First-principles data

* YPdCu (Cmcm): DFT-r2SCAN nearest neighbours (Pd–Cu) 2.66 Å, nearest neighbours (Y–Pd) 2.85 Å
* Sr3Sn2As4 (C2/c): r²SCAN+rVV10 nearest neighbours (Sn–As) 2.54 Å, nearest neighbours (Sr–As) 3.07 Å
* TlIn2NpBr6 (No. 146): r²SCAN+U nearest neighbours (Np–Br) 2.89 Å, nearest neighbours (In–Br) 3.21 Å, nearest neighbours (Tl–Br) 3.27 Å
* La6Au2S (No. 14): DFT-r2SCAN nearest neighbours (La–S) 2.90 Å, nearest neighbours (La–Au) 3.06 Å
* CuNiTe (No. 216): DFT-r2SCAN nearest neighbours (Cu–Ni) 2.52 Å, nearest neighbours (Ni–Te) 2.52 Å
* Tl4Dy3ScS8 (No. 166): r²SCAN+rVV10 nearest neighbours (Sc–S) 2.64 Å, nearest neighbours (Dy–S) 2.72 Å, nearest neighbours (Tl–S) 3.18 Å
* HfIr2Pd (P4/mmm): DFT-r2SCAN nearest neighbours (Hf–Ir) 2.79 Å, nearest neighbours (Ir–Pd) 2.79 Å
* C12H30I4N2 (C2/m): r²SCAN+rVV10 nearest neighbours (C–H) 1.09 Å, nearest neighbours (C–N) 1.49 Å, nearest neighbours (I–I) 2.84 Å, nearest neighbours (H–I) 2.98 Å
* HfPd6Zn5 (No. 65): DFT-r2SCAN nearest neighbours (Pd–Zn) 2.63 Å, nearest neighbours (Hf–Pd) 2.72 Å
* Ta2NiRh (No. 99): DFT-r2SCAN nearest neighbours (Ta–Ni) 2.55 Å, nearest neighbours (Ta–Rh) 2.65 Å
* C12H8O2S (No. 4): r²SCAN+rVV10 nearest neighbours (C–H) 1.08 Å, nearest neighbours (C–O) 1.21 Å, nearest neighbours (C–C) 1.37 Å, nearest neighbours (C–S) 1.71 Å
* La4PSeS2 (P2/m): r²SCAN+rVV10 nearest neighbours (La–S) 2.93 Å, nearest neighbours (La–P) 2.95 Å, nearest neighbours (La–Se) 3.04 Å
* RaAlH5 (No. 33): DFT-r2SCAN nearest neighbours (Al–H) 1.69 Å, nearest neighbours (Ra–H) 2.76 Å
* Au6SnGe2 (No. 12): DFT-r2SCAN nearest neighbours (Au–Ge) 2.60 Å, nearest neighbours (Au–Sn) 2.76 Å
* K2IF (P4/nmm): r²SCAN+rVV10 nearest neighbours (K–F) 2.48 Å, nearest neighbours (K–I) 3.52 Å
* CsUO3Br (No. 11): r²SCAN+rVV10 nearest neighbours (U–O) 1.81 Å, nearest neighbours (Cs–O) 2.97 Å, nearest neighbours (O–Br) 3.08 Å